At the mBJ level, rhombohedral CdGaSbTe in R3m ((0001) biaxial strain, ε = +1.5%) shows a calculated Eg^dir of 0.522 eV.

According to PET-OMat-S (machine-learned potential), trigonal AlAs2Ga3Sb2 in P3m1 has a bulk modulus B0 of 52 GPa.

At the PET-OMat-S (machine-learned potential) level, tetragonal AgGaPt2 in I4/mmm shows a lowest ω_opt(Γ) (< 0 if imaginary) of 85.34 cm-1.

At the evGW0@r²SCAN level, tetragonal AlBiGa2P2 in I-4m2 (using the Ga2AlP2Sb cell parameters) shows a calculated Eg^dir of 0.837 eV.